DFT results

AlH(CH3)2F adsorbate on the Al/Ir-terminated IrAl(110) facet by rev-vdW-DF2 (remark: a bond is so stretched that an adsorbate may be little more than its pieces; some starts fell apart, so it may be short-lived) => adsorbate Al–F bond length 1.82 Å